Ag<sub>2</sub>BaGeS<sub>4</sub>(001) surface (I222), 4.0 Å slab by DFT (LDA) -> IP 5.89 eV
MgNaRbO<sub>2</sub>(001) surface (C2/c), 6.9 Å slab by DFT (PBEsol) -> IP 3.65 eV
MgBa<sub>2</sub>AsSb, slab model of the (100) surface, around 10 Å in thickness, indices relative to the ordered structure's axes by hybrid DFT (HSE06) -> IP 3.77 eV
ZrP2O6F2 (P-3m1), sheet, 2 layers by OFR2 -> IP 7.76 eV
In<sub>2</sub>SbBi(110) surface (I-42d), 9.4 Å slab by DFT (LDA) -> IP 4.40 eV
ZnSnSSe (R3m), nanosheet, thickness of 3 layers by HSE06@PBE (remark: doubtful) -> IP 5.41 eV
Li2BaSiTe4 (I-42m), (100) surface, 7.5 Å film by DFT (PBEsol) -> IP 5.68 eV
ZnLi<sub>4</sub>N<sub>2</sub>(11-20) surface (R-3m), 9.0 Å slab by DFT (PBEsol) -> IP 3.94 eV